compound & space group & system & method & remark & result \\
\hline
ordered NbAs0.25P0.75 & Pm & neutral vacancy on the P sublattice (V(P)) (site 3 of 6), 32-atom cell, from the pure elements & PET-OMat-S+D3(BJ) (machine-learned potential) & - & formation enthalpy 4.52 eV \\
SbSeCl & - & I substitutional on Cl (I(Cl)) in a sheet, 1 in 12 & r2SCAN+D3(BJ) & doubtful & EA 4.37 eV \\
Mg-Au-Zn compound Mg5AuZn2 & I4/mcm & - & DFT (PBEsol) & - & single-crystal elastic constant C33 66.76 GPa; single-crystal elastic constant C44 35.32 GPa; Voigt-Reuss-Hill Poisson ratio ν_VRH 0.274 \\
Ni-In compound NiIn3 & P4_2/mnm & - & PET-OMat-S (machine-learned potential) & - & single-crystal elastic constant C44 23.76 GPa; maximum phonon frequency at Γ (simulation cell) 202.7 cm-1; Voigt-Reuss-Hill Poisson ratio ν_VRH 0.355; longitudinal wave speed c_L in a polycrystal 3.292 km/s; v_t (polycrystal) 1.560 km/s; Debye temperature from elastic constants 187.1 K \\
CuGdOSe & P4/nmm & (100) surface plane, 7.8 Å film & r2SCAN meta-GGA & - & largest on-site spin moment 6.752 Bohr magnetons \\
Ta-Pd-Pt compound Ta8PdPt & P-1 & - & PET-MAD-S 1.6 (machine-learned potential) & - & compression modulus 174 GPa \\
Co3Ga3Ge (cobalt gallium germanide) & R-3m & neutral vacancy on the Ge sublattice (V(Ge)), 28-atom cell & r2SCAN meta-GGA & - & average outward relaxation of the first-neighbor shell around the defect 0.082 Å; maximum host-atom displacement Δr_max 0.143 Å \\
HfWSi2C4 & P3m1 & Ge substituting for C (next to 4 Si), 1 in 16 & WC & - & DOS near E_F (about ±0.4 eV) 0.360 states/eV per atom \\
TaSiC2 & P-4m2 & neutral antisite C on the Si sublattice (C(Si)), 32-atom cell & r2SCAN meta-GGA & - & average outward relaxation of the first-neighbor shell around the defect -0.256 Å; maximum host-atom displacement Δr_max 0.364 Å \\
Ba5Bi3O & Fmmm & neutral O vacancy, 36-atom cell & r2SCAN+D3(BJ) & - & DOS near E_F (about ±0.4 eV) 0.216 states/eV per atom \\
Co-Ni-Cu compound Co5NiCu10 & Amm2 & - & DFT (PBEsol) & - & E_form 0.15 eV atom⁻¹ \\
Hf-Ni-Sn compound Hf2Ni2Sn & P4_2/mnm & (100) surface plane, 14.0 Å film & HSE03 & - & calculated E_gap 0.00 eV \\